Calculated properties

Crystal & System & Method & Remark & Result \\
\hline
α-cristobalite SiO2(101) with 4.9 ≡Si-OH per nm² (one OH per surface Si bearing it) & etch step (*O)SiF3 + HCl(g) → *OH + SiClF3(g) (HCl breaking the last Si-O back bond; once the site has reacted with 2 HF), 1.63 nm² supercell & RPBE//r²SCAN+rVV10 & r2SCAN+rVV10 missed its lab check on barriers & activation barrier relative to the adsorbed state 1.69 eV; TS energy relative to separated reactants 1.51 eV; Ea,rev (from the adsorbed products) 1.33 eV \\
gas-phase reaction SiH3(NHiPr) → SiH3(NH2) + propene & - & transition-state theory on r²SCAN-D4//PBE0-D3(BJ) & not checked against measurements & decadic logarithm of k∞ in s⁻¹ at a temperature of 200 °C -18.3; decadic logarithm of k∞ in s⁻¹ at a temperature of 300 °C -12.7; decadic logarithm of k∞ in s⁻¹ at a temperature of 400 °C -8.8 \\